formula & case & functional & remark & thermodynamically stable charge state for E_F at the Si0.75Ge0.25 valence band maximum [e] & q(E_F = E_CBM), Si0.75Ge0.25 [e] \\
\hline
interstitial H near the interface of nitrided SiO2 on Si0.75Ge0.25(110) strained to Si & 9.5 Å from interface 1 inside Si0.75Ge0.25, charge-dependent bonding: 2 Si at +1, 1 Si at -1 & HSE06 & one site in one model; shallow levels aren't counted & 1 & -1 \\